At the RPBE level, Pd_5 on clean ZrN(100) (unreacted with the surface) (remark: the same calculation in r2SCAN+rVV10 missed its lab check; the program warned about an electronic state) shows an E(heaped or upright) − E(flat-lying) of -0.36 eV.
At the RPBE level, Sn_4 on clean NiAl(110) (unreacted with the surface) (remark: the same calculation in r2SCAN+rVV10 missed its lab check) shows an E(heaped or upright) − E(flat-lying) of 1.01 eV.
According to DFT (PBEsol), a 3-atom Zn cluster on Ru(0001) covered by a full monolayer of H in fcc hollow sites (unreacted with the surface) (remark: the same calculation in r2SCAN+rVV10 missed its lab check) has an E(heaped or upright) − E(flat-lying) of 0.62 eV.
According to RPBE, a 6-atom Pt cluster on bare RuAl(110) (unreacted with the surface) (remark: the same calculation in r2SCAN+rVV10 missed its lab check; a larger cell may hold a lower, longer shape) has an E(heaped or upright) − E(flat-lying) of 0.92 eV.
At the r²SCAN+rVV10 level, a 3-atom zinc cluster supported on monolayer SnS₂ in the 1T phase (unreacted with the surface) (remark: this method missed its lab check; the flat form isn't level) shows an E(heaped or upright) − E(flat-lying) of 0.00 eV.
At the rev-vdW-DF2 level, 3-atom Fe cluster on the clean buckled-dimer Si(100)-p(2×2) surface (unreacted with the surface) (remark: the same calculation in r2SCAN+rVV10 missed its lab check; may include a change of the surface itself; an atom lies within the surface; the two forms lie at unlike depths, so it's no preference of shape; rests on an intact structure that is metastable against reacting with the surface; the flat form isn't level) shows an E(heaped or upright) − E(flat-lying) of 0.60 eV.
At the rev-vdW-DF2 level, Nb_5 cluster on the clean m-HfO₂(1̄11) surface (unreacted with the surface) (remark: the same calculation in r2SCAN+rVV10 missed its lab check) shows an E(heaped or upright) − E(flat-lying) of -0.57 eV.
At the DFT (PBEsol) level, a 6-atom Fe cluster on the β-Si₃N₄(101̄0) surface terminated by 4.5 NH₂ and 4.5 NH per nm² (unreacted with the surface) (remark: the same calculation in r2SCAN+rVV10 missed its lab check; the flat form isn't level) shows an E(heaped or upright) − E(flat-lying) of -3.05 eV.
According to rev-vdW-DF2, the In_4 cluster on H-terminated 4H-SiC(0001) (one H per top-layer Si atom) (unreacted with the surface) (remark: the same calculation in r2SCAN+rVV10 missed its lab check; a larger cell may hold a lower, longer shape) has an E(heaped or upright) − E(flat-lying) of 0.40 eV.
According to DFT (PBEsol), a 6-atom Fe cluster on monolayer WS2 (unreacted with the surface) (remark: the same calculation in r2SCAN+rVV10 missed its lab check; the flat form isn't level) has an E(heaped or upright) − E(flat-lying) of -2.01 eV.
According to rev-vdW-DF2, Fe_6 on clean MgO(100) (unreacted with the surface) (remark: the same calculation in r2SCAN+rVV10 missed its lab check; the flat form isn't level) has an E(heaped or upright) − E(flat-lying) of -1.88 eV.
According to DFT (PBEsol), Ta_6 cluster on monolayer MoTe₂ (unreacted with the surface) (remark: the same calculation in r2SCAN+rVV10 missed its lab check; the program warned about an electronic state; the flat form isn't level) has an E(heaped or upright) − E(flat-lying) of -3.22 eV.
According to DFT (PBEsol), cluster of 4 Mn atoms on Rh(111) (unreacted with the surface) (remark: the same calculation in r2SCAN+rVV10 missed its lab check) has an E(heaped or upright) − E(flat-lying) of 1.89 eV.
At the RPBE level, cluster of 3 Sn atoms on Ag(111) (unreacted with the surface) (remark: the same calculation in r2SCAN+rVV10 missed its lab check) shows an E(heaped or upright) − E(flat-lying) of 0.88 eV.
At the RPBE level, a 4-atom Pd cluster on TiN(111), with a full layer of O in the places of the next N (unreacted with the surface) (remark: the same calculation in r2SCAN+rVV10 missed its lab check; an idealized termination) shows an E(heaped or upright) − E(flat-lying) of -1.24 eV.
According to RPBE, cluster of 4 Nb atoms on Mo(110) (unreacted with the surface) (remark: the same calculation in r2SCAN+rVV10 missed its lab check) has an E(heaped or upright) − E(flat-lying) of 2.49 eV.
According to RPBE, cluster of 4 Fe atoms on Ir(111) (unreacted with the surface) (remark: the same calculation in r2SCAN+rVV10 missed its lab check) has an E(heaped or upright) − E(flat-lying) of 0.84 eV.
According to HSE06+D3(BJ)//r²SCAN+rVV10, a 4-atom Zn cluster on bare InP(110) (unreacted with the surface) (remark: the same calculation in r2SCAN+rVV10 missed its lab check; the heaped form may be barely stable, or a saddle; the flat form isn't level) has an E(heaped or upright) − E(flat-lying) of 0.68 eV.
According to DFT (PBEsol), a 3-atom Mg cluster on monolayer MoSe2 (unreacted with the surface) (remark: the same calculation in r2SCAN+rVV10 missed its lab check) has an E(heaped or upright) − E(flat-lying) of 0.56 eV.
According to r²SCAN+rVV10, a 3-atom W cluster on graphene (unreacted with the surface) (remark: this method missed its lab check) has an E(heaped or upright) − E(flat-lying) of -0.07 eV.
According to HSE06+D3(BJ)//r²SCAN+rVV10, 4-atom Sn cluster on the clean buckled-dimer Ge(100)-p(2×2) surface (unreacted with the surface) (remark: the same calculation in r2SCAN+rVV10 missed its lab check; the flat form isn't level) has an E(heaped or upright) − E(flat-lying) of 1.23 eV.
At the r²SCAN+rVV10 level, a 6-atom Re cluster on Cu(100) (unreacted with the surface) (remark: this method missed its lab check) shows an E(heaped or upright) − E(flat-lying) of 0.71 eV.
According to HSE06+D3(BJ)//r²SCAN+rVV10, a 2-atom Re cluster on bare GaN(10-10) (unreacted with the surface) (remark: the same calculation in r2SCAN+rVV10 missed its lab check; rests on an intact structure that is metastable against reacting with the surface) has an E(heaped or upright) − E(flat-lying) of 1.48 eV.
At the DFT (PBEsol) level, a 3-atom Mg cluster on hydroxylated α-Al2O3(0001), with 15.3 bridging OH per nm² (unreacted with the surface) (remark: the same calculation in r2SCAN+rVV10 missed its lab check; may include a change of the surface itself; the flat form isn't level) shows an E(heaped or upright) − E(flat-lying) of -0.64 eV.
At the DFT (PBEsol) level, Al_6 on clean RuO₂(110) (unreacted with the surface) (remark: the same calculation in r2SCAN+rVV10 missed its lab check; a larger cell may hold a lower, longer shape; rests on an intact structure that is metastable against reacting with the surface; the slab's magnetism may be an artefact) shows an E(heaped or upright) − E(flat-lying) of 0.97 eV.
According to rev-vdW-DF2, a 3-atom Mo cluster on clean h-La₂O₃(0001) (unreacted with the surface) (remark: the same calculation in r2SCAN+rVV10 missed its lab check) has an E(heaped or upright) − E(flat-lying) of 1.55 eV.